First-principles data

Q: What does r²SCAN give for near-interface O vacancy in Al2O3/Al0.25Ga0.75N(0001) (a-Al2O3/Al0.25Ga0.75N(000-1) N-face, interface 2, 3.2 Å into the a-Al2O3, site bonded to 3 Al, EF = E_VBM(Al0.25Ga0.75N), O2 molecule reference) (remark: one site in one model; not checked against measurements)?
A: The ΔHf (q = +1) is 3.88 eV and the ΔHf (q = 0) is 6.77 eV.

Q: What does DD-PBE0 + transition-state theory with r²SCAN prefactors give for interstitial H in amorphous Ga-Zn oxide (Ga:Zn = 1:1) (162-atom sample no. 3) (remark: a learned potential made the glass; the activation energy is too high, to judge by measurements; the highest saddle's energy is only estimated)?
A: The lg(D / cm² s⁻¹) at 100 °C for q = +1 is -18.7, the lg(D / cm² s⁻¹) at 200 °C for q = +1 is -14.8, the lg(D / cm² s⁻¹) at 300 °C for q = +1 is -12.3 and the lg(D / cm² s⁻¹) at 400 °C for q = +1 is -10.5.

Task: estimate the harmonic transition-state theory on rev-vdW-DF2 result for the reaction CH3NH* → CH2NH* + H* on Ni(111) (remark: this method missed its lab check on barriers).
Answer: log10 k_fwd (s⁻¹) at 200 °C 6.9, log10 k_fwd (s⁻¹) at 300 °C 8.0, log10 k_fwd (s⁻¹) at 400 °C 8.7 and log10 of the site-normalized backward rate constant in s⁻¹ at unit coverages, 300 °C 7.6

Q: What does RPBE//r²SCAN+rVV10 give for the reaction aniline → NHPh* + H* (by N-H scission, on the surface's metal atoms) on bare tetragonal W2N(001), of the β-Mo2N type (1.46 nm² periodic slab model) (remark: r2SCAN+rVV10 missed its lab check on barriers; its electronic state is in doubt; the slab has a lower form)?
A: The surface reaction barrier starting from the adsorbed state is 1.20 eV and the transition-state level, with the zero of energy at the separated reactants is -0.08 eV.

Q: What does DD-RSH-CAM + a hydrogenic model with r²SCAN's band mass give for Al on Zn's site in ZnInGaO4 [R3m] (remark: the host's gap may be too wide; this method missed its lab check)?
A: The donor level (+1/0) above Ev is 4.44 eV and the donor level (+1/0) below Ec is 0.03 eV.

Q: What does r²SCAN give for Y-substituted R3m InGaZnO4 (Ga-site fraction 6.25%, dopant density 7.7×10²⁰ cm⁻³) (crystal with Ga and Zn in separate layers, periodic array of neutral dopants, at the undoped r2SCAN lattice, site symmetry 3m) (remark: not checked against measurements)?
A: The interatomic distance from Y averaged over its first nearest neighbors (1NN) is 2.147 angstrom, the distance from Y to its closest neighboring atom is 2.119 angstrom, the longest bond distance from Y to its first coordination shell is 2.200 angstrom, the distance of Y from the ideal lattice position is 0.05 angstrom and the mean nearest-neighbour distance at the substitution site in the pristine host is 1.932 angstrom.

Q: What does r²SCAN give for H interstitial in amorphous In-Ga-Zn-O (In:Ga:Zn = 2:1:3) (mean over O sites whose first shell is 1 Ga + 2 Zn) (remark: a learned potential made the glass; not checked against measurements)?
A: The energy relative to the average O site, charge +1 is -0.08 eV.

Task: estimate the ωB97M-V/C-PCM//B3LYP-D4 result for Hf–O bond cleavage by HCl in the hafnium silicate cluster model HfF3-OSi(OH)3 in aqueous solution (3 extra explicit H2O, [preassociated etchant] = 1 M, via initial coordination of the entering group to the metal) (remark: this method missed its lab check; includes the metal's uptake of water; the metal may hold too few waters; forms with a further bridge, which can be much lower, were left out).
Answer: ΔGRC relative to isolated reactants (T = 25 °C) -88.2 kJ/mol, Gibbs free energy of the first transition state (Hf-Cl bond formation) relative to the separated reactants at 25 °C -55.9 kJ/mol, ΔG of the intermediate vs. separated reactants (bond intact, new ligand other than H2O on the metal, 25 °C) -109.9 kJ/mol, ΔG of TS2 vs. separated reactants (Hf–O cleavage, 25 °C) -100.5 kJ/mol and Gibbs free energy change from the separated reactants to the product complex at 25 °C -107.4 kJ/mol

Task: estimate the r²SCAN+rVV10 result for monoclinic (P21/c) Hf0.5Zr0.5O2 with La on 6.25% of the cation sites and compensating vacancies on 1.56% of the O sites (clamped to the polar phase's (001) plane at -1% biaxial strain, in its own lowest orientation, one quasi-random Hf15Zr15La2O63 cell).
Answer: mean Bader net atomic charge on lanthanum 2.13 e, mean Bader net atomic charge on hafnium 2.71 e, mean Bader net atomic charge on zirconium 2.67 e and mean Bader net atomic charge on oxygen -1.35 e

Task: estimate the PBEsol ΔSCF on r²SCAN+rVV10 geometries result for a surface Hf atom (bonded to 6 O, and to O of the adsorbate; 1.1 Å below the adsorbate-free surface's top heavy atom) beside intact adsorbed N2O on clean m-HfO2(-111) (θ = 0.76 nm⁻²) (remark: its lab check passed, but had no case like this; its calibration, in a metal, may not carry over; less sure for a transition metal in a compound).
Answer: Hf 4f7/2 core ionization energy (relative to the vacuum level of the surface with no adsorbate, calibrated using one experimental peak) 21.54 eV

Task: estimate the ωB97X-D3(BJ) result for gaseous IrO3 (name: iridium trioxide).
Answer: harmonic wavenumber of normal mode 1 of 6 in order of increasing frequency 155 cm⁻¹, harmonic wavenumber of normal mode 2 of 6 in order of increasing frequency 228 cm⁻¹, harmonic wavenumber of normal mode 3 of 6 in order of increasing frequency 318 cm⁻¹, harmonic wavenumber of normal mode 4 of 6 in order of increasing frequency 809 cm⁻¹, harmonic wavenumber of normal mode 5 of 6 in order of increasing frequency 975 cm⁻¹ and harmonic wavenumber of normal mode 6 of 6 in order of increasing frequency 1015 cm⁻¹

Q: What does r²SCAN+rVV10 give for the reaction [C6H17NSi2]H* + Ru(EtCp)2 → [C6H17NSi2]Ru(EtCp)* + EtCpH (Ru(EtCp)2 = bis(ethylcyclopentadienyl)ruthenium) at a full inhibitor layer of hexamethyldisilazane (bound by SiMe3(NHSiMe3) → Si2C6H18N* + ½ H2; 1.9 per nm²), less one molecule per cell, on bare Ru(0001) (1.57 nm² cell) (remark: other bonds change too)?
A: The transition-state H–C distance (reacting atoms) is 1.31 angstrom, the transition-state Ru–N distance (reacting atoms) is 2.19 angstrom, the transition-state N–H distance (reacting atoms) is 1.43 angstrom, the transition-state Ru···C separation, minimum of 5 reacting pairs is 2.15 angstrom and the largest of 5 reacting Ru–C interatomic distances at the saddle point is 3.24 angstrom.

Task: estimate the PBEsol ΔSCF on r²SCAN+rVV10 geometries result for a surface O atom (bonded to 3 Al; accepting an H bond from O; 2.9 Å below the adsorbate-free surface's top heavy atom) beside intact adsorbed GaMe3 on Al2O3 (amorphous, 7.2 surface OH per nm²) (θ = 0.90 nm⁻²) (remark: its lab check passed, but had no case like this; one small patch, and a learned potential made the glass; the surface is metastable, as it has a lower form; a bond of the surface opens).
Answer: O 1s core ionization energy (relative to the vacuum level of the surface with no adsorbate, calibrated using one experimental peak) 536.00 eV and EB(O 1s) − EB(substrate O 1s) -0.04 eV

Task: estimate the ωB97X-D3(BJ) result for gaseous ZnMe(CF3)⁺ (doublet, cation of: methyl(trifluoromethyl)zinc).
Answer: vibrational zero-point energy 1.332 eV

Q: What does ωB97M-V//ωB97X-D3(BJ) give for gaseous Ir(C2H5)Cl2 (remark: a species has a lower, rearranged form)?
A: The ground-state multiplicity is 3.

Task: estimate the r²SCAN+rVV10//rev-vdW-DF2 result for the reaction of adsorbed Si2H6 with adsorbed F to give adsorbed SiH3SiH2 and HF on silicon-terminated IrSi(011) (lattice constants b < a < c) (remark: not checked against measurements; an adsorbate has partly split).
Answer: reaction energy at infinite separation of the adsorbed species -0.55 eV